First-principles data

crystal  symmetry  theory  ΔEf [eV/atom]
SrSiSn₃  Fmm2  SOGGA11  -0.34
titanium tantalum nitride (Ti₃TaN)  Pm3̄m  MS0  -0.77